Computed values

Formula & Symmetry & System & Method & Calculated band gap [eV] \\
\hline
Br5CaClGe & - & sheet & HSE06@PBE & 2.92 \\
ScInN2 & R-3m & +1.5% uniaxial strain along [1-100] & PBE & 1.84 \\